{"compound": "OH⁻ attack on a Si(OH)₂F-OSi(OH)₃ cluster representing SiO₂ with Si–O bond rupture in aqueous medium", "system": "associative attack at 1 molar etchant, with 4 more water molecules included explicitly", "method": "ωB97M-V/SMD//B3LYP-D4", "remark": "this method missed its lab check", "G(reactant complex) − G(separated reactants) at 25 °C [kJ mol⁻¹]": -37.5, "ΔG at 25 °C from the separated reactants to the first transition state (Si–O bond formation with hydrogen transfer) [kJ mol⁻¹]": -12.7, "relative Gibbs energy of the intermediate adduct (25 °C, separated reactants taken as zero) [kJ mol⁻¹]": -42.8, "ΔG of TS2 vs. separated reactants (Si–O cleavage, 25 °C) [kJ mol⁻¹]": -6.8, "product-complex free energy at 25 °C, referenced to the free reactants [kJ mol⁻¹]": -29.7}